[PBE0-D3(BJ)/SMD//B3LYP-D4] H₃PO₄-induced splitting of Ga(OH)₂(H₂O)-OGa(OH)₂(H₂O) (Ga₂O₃ model cluster) at its Ga–O bond under aqueous conditions, microsolvated by 3 additional H2O, etchant at 1 M, associative route (new group binds the metal first), not the lowest identified (remark: this method missed its lab check; the metal has fewer neighbors than in many solids, so may react far more easily than its film; the metal may hold too few waters; ωB97M-V's barriers on metals are below measured ones; forms with a further bridge, which can be much lower, were left out): maximum Gibbs energy rise from the reactants or any minimum to a later transition state at 25 °C = 27.9 kJ/mol
[DFT (r2SCAN)] chlorine interstitial in a-InGaZnO₄, charge -1, as a chloride ion, with Cl bonded to Zn at 2.35 Å, In at 2.49 Å (remark: a learned potential made the glass): highest harmonic frequency from a partial Hessian of the defect atoms only = 268 cm⁻¹, Bader charge on that Cl atom = -0.63 e
[r2SCAN + Boltzmann transport with a constant mean free path] Al₃Pd₂La (space group P6/mmm), cell and coordinates from the r²SCAN meta-GGA (remark: this method missed its lab check; the bands' parts of the mean Hall coefficient nearly cancel, so unequal scattering could change even its sign): n_H(295 K) from the magnitude of the mean Hall coefficient = 9.63 ×10²² cm⁻³, Hall mobility at 295 K divided by the mean free path in nm = 0.546 cm²/Vs
[optB88-vdW//rev-vdW-DF2] Ir(acac)3 adsorbed on Ir(211), acac: acetylacetonate (remark: the same calculation in rev-vdW-DF2 missed its lab check on binding energies): harmonic free energy of adsorption at 10 Pa and 200 °C = -1.63 eV, harmonic free energy of adsorption at 10 Pa and 300 °C = -1.27 eV, harmonic free energy of adsorption at 10 Pa and 400 °C = -0.91 eV